DFT results

Q: What does r2SCAN+D3(BJ) give for RuO₄ (C2/c) (at 1.5 gigapascals)?
A: The atomic volume is 13.7 Å3/atom.

Q: What does r2SCAN+D3(BJ)-ATM give for Na₂SnF₆ (P-31m)?
A: The atomic volume is 13.3 Å3/atom.

Task: estimate the BEEF-vdW result for ScNb₂B₆ (P6/mmm).
Answer: atomic volume 9.4 Å3/atom

Task: estimate the HSE result for PtSe (R3m).
Answer: atomic volume 18.9 Å3/atom